First-principles data

We ran transition-state theory on ωB97M-V//r²SCAN+rVV10 on pentanenitrile adsorbed on methyl-terminated amorphous SiO2 with residual OH (2.8 Si-CH3 and 1.4 OH per nm²), a model of SiOCH (lateral cell area: 1.45 nm²) (remark: not checked against measurements; one patch of a glass that a learned potential made; the slab may have a lower form) and found that its Arrhenius activation energy Ea,des for desorption of the intact molecule, T = 250 °C is 0.84 eV, its log10 of the molecular desorption rate constant in s⁻¹ at 150 °C is 7.5, its log10 of the molecular desorption rate constant in s⁻¹ at 250 °C is 9.5, its log10 of the molecular desorption rate constant in s⁻¹ at 350 °C is 10.8 and its log10 of the molecular desorption rate constant in s⁻¹ at 450 °C is 11.7.